Computed values

InGaZnO4 in a low-density amorphous state at 5.24 g/cm³, O atom (bonded to 1 In, 1 Ga and 1 Zn at 1.81 to 2.29 Å), pristine structure from quench run 7 by r2SCAN (remark: such values missed their lab check; a learned potential made the glass) → ¹⁷O quadrupolar coupling constant C_Q 5.14 MHz, η_Q 0.18